{"formula": "Ge₇Si", "sg": "P3m1", "case": "substitutional Bi on the Si site (Bi_Si), sublattice concentration 1/4", "xc": "rSCAN", "theoretical HOMO-LUMO gap [eV]": 0.000}
{"formula": "Ni₂CuZn", "sg": "Fm3̄m", "case": "(1 1 0) slab, 8.0 Å slab", "xc": "PBEsol", "remark": "doubtful", "D(E) averaged from about 0.2 eV below to about 0.2 eV above E_F [states/eV per atom]": 0.563}